Calculated properties

Formula & System & Theory & Remark & Result \\
\hline
wurtzite Al0.75Sc0.25N with In on 2.08% of the cation sites & stress-free, one quasi-random Al35Sc12InN48 cell & PBEsol & the same calculation in HSE06 missed its lab check & calculated energy gap (counting any defect levels) 3.48 eV \\
Si3N4 layer on the (001) surface of silicon & N atom (bonded to 4 Si at 1.78 to 1.98 Å; 3.0 Å from the defect's centre; 1.8 Å into the amorphous Si3N4 from the interface) at an N vacancy (charge 0; spin moment 1 μB; 3.3 Å into the amorphous Si3N4 from the interface) in a stack & PBEsol ΔSCF on HSE06 geometries & atoms' shifts narrowly missed their lab check; one small model of the interface & initial-state term of the N 1s XPS chemical shift, measured from the mean peak position within the amorphous Si3N4 layer of the model without the defect 1.77 eV; final-state term in ΔE_B(N 1s), taking the interior mean of the defect-free amorphous Si3N4 as zero -0.67 eV \\